Relaxed structures from a DFT study of WF6 adsorbed on bare rutile GeO2(110)

They can include metastable forms and reference structures, such as a clean host or a free molecule. Learned potentials proposed many of the starting structures, and made any amorphous part.

A slab (F6Ge48O96W), relaxed in r2SCAN+rVV10 with the first 72 atoms held:
151
Lattice="10.6193 0 0 3.3333 10.0826 0 0 0 33" pbc="T T F"
O 6.471 0.84 5
O 8.796 2.521 5
O 11.121 4.201 5
O 2.828 5.881 5
O 5.153 7.562 5
O 7.479 9.242 5
Ge 5.308 0 6.067
Ge 7.633 1.681 6.067
Ge 9.959 3.361 6.067
Ge 12.284 5.041 6.067
Ge 3.99 6.722 6.067
Ge 6.316 8.402 6.067
O 8.778 0.096 6.162
O 4.163 1.584 6.163
O 11.103 1.776 6.162
O 6.489 3.264 6.163
O 2.809 3.457 6.162
O 8.814 4.944 6.163
O 5.135 5.137 6.162
O 11.139 6.625 6.163
O 7.46 6.818 6.162
O 2.846 8.305 6.163
O 9.786 8.498 6.162
O 5.171 9.986 6.163
Ge 10.618 0 6.459
Ge 2.324 1.68 6.459
Ge 4.649 3.361 6.459
Ge 6.975 5.041 6.459
Ge 9.3 6.722 6.459
Ge 11.626 8.402 6.459
O 6.47 0.84 7.44
O 8.796 2.52 7.44
O 11.121 4.2 7.44
O 2.827 5.881 7.44
O 5.153 7.561 7.44
O 7.478 9.242 7.44
O 10.617 0 8.256
O 2.323 1.68 8.256
O 4.649 3.361 8.256
O 6.974 5.041 8.256
O 9.299 6.722 8.256
O 11.625 8.402 8.256
Ge 6.47 0.84 9.282
Ge 8.795 2.52 9.282
Ge 11.121 4.2 9.282
Ge 2.827 5.881 9.282
Ge 5.152 7.561 9.282
Ge 7.478 9.242 9.282
O 8.347 0.692 9.391
O 4.593 0.988 9.39
O 10.672 2.372 9.391
O 6.918 2.668 9.39
O 2.378 4.053 9.391
O 9.244 4.349 9.39
O 4.704 5.733 9.391
O 11.569 6.029 9.39
O 7.029 7.413 9.391
O 3.276 7.71 9.39
O 9.355 9.094 9.391
O 5.601 9.39 9.39
Ge 1.161 0.84 9.512
Ge 3.486 2.52 9.512
Ge 5.811 4.201 9.512
Ge 8.137 5.881 9.512
Ge 10.462 7.562 9.512
Ge 12.788 9.242 9.512
O 10.617 -0.001 10.677
O 2.323 1.68 10.677
O 4.649 3.36 10.677
O 6.974 5.041 10.677
O 9.3 6.721 10.677
O 11.625 8.402 10.677
O 6.472 0.842 11.248
O 2.824 5.88 11.248
O 5.152 7.562 11.248
O 7.477 9.242 11.248
O 8.797 2.523 11.253
O 11.118 4.199 11.253
Ge 5.308 0.001 12.409
Ge 7.636 1.683 12.416
Ge 9.958 3.361 12.428
Ge 12.28 5.039 12.416
Ge 3.988 6.721 12.409
Ge 6.315 8.402 12.412
O 8.741 0.146 12.536
O 4.2 1.532 12.533
O 11.067 1.826 12.539
O 6.524 3.214 12.536
O 2.773 3.507 12.535
O 8.849 4.895 12.54
O 5.096 5.189 12.532
O 11.175 6.575 12.536
O 7.422 6.87 12.533
O 2.882 8.253 12.533
O 9.748 8.55 12.532
O 5.208 9.934 12.534
Ge 2.324 1.68 12.642
Ge 4.648 3.361 12.643
Ge 6.973 5.041 12.642
Ge 9.299 6.722 12.642
Ge 11.625 8.402 12.643
Ge 13.95 10.081 12.642
O 6.466 0.837 13.665
O 8.79 2.516 13.676
O 11.126 4.204 13.676
O 2.831 5.884 13.665
O 5.153 7.562 13.669
O 7.477 9.242 13.669
O 2.331 1.673 14.484
O 4.648 3.361 14.485
O 6.965 5.049 14.484
O 9.294 6.732 14.484
O 11.624 8.402 14.485
O 3.335 10.072 14.484
Ge 6.467 0.838 15.457
Ge 8.792 2.519 15.485
Ge 11.123 4.203 15.485
Ge 2.829 5.883 15.457
Ge 5.153 7.562 15.462
Ge 7.477 9.242 15.462
O 8.302 0.737 15.748
O 10.638 2.42 15.718
O 6.947 2.612 15.747
O 2.349 4.109 15.749
O 9.277 4.302 15.716
O 11.613 5.984 15.747
Ge 1.157 0.844 15.843
O 4.628 0.935 15.765
O 4.668 5.787 15.766
Ge 8.139 5.878 15.843
O 6.991 7.466 15.768
O 3.315 7.66 15.765
O 9.314 9.145 15.766
O 5.638 9.338 15.767
Ge 3.484 2.525 15.854
Ge 5.812 4.197 15.854
Ge 10.465 7.559 15.854
Ge 12.783 9.245 15.854
O 10.609 0.013 16.923
O 2.312 1.691 16.923
O 4.648 3.36 16.928
O 6.985 5.03 16.923
O 9.306 6.707 16.923
O 11.624 8.402 16.928
F 8.906 2.602 17.912
F 11.003 4.117 17.916
F 11.021 1.88 19.259
W 9.953 3.358 19.273
F 8.885 4.836 19.26
F 8.877 2.581 20.522
F 11.027 4.133 20.526
